First-principles data

Ni2ZrGe (#14) / DFT (r2SCAN) / net spin moment 0.00 μ_B/atom
monolayer ZrS3 on Sc(0001) / r2SCAN+rVV10 (remark: the sheet didn't stay whole) / unrelaxed work of adhesion 7.09 J/m2 / interfacial separation d_int 1.48 Å / contact work function 3.72 eV / change in E_vac after adding the 2D layer 0.948 eV
hexagonal WS2 (0001)/orthorhombic Ca3GeO (011) interface / r2SCAN+rVV10 / work of separation (WoS) 0.696 J/m2 / minimum atom–atom distance between film and substrate 2.78 Å / interfacial dipole shift 1.19 eV
anticotunnite Cs2S (001)/orthorhombic CaSnO3 (010) interface / r2SCAN+rVV10 / work of separation (WoS) 0.796 J/m2 / minimum atom–atom distance between film and substrate 2.56 Å / interfacial dipole shift -2.12 eV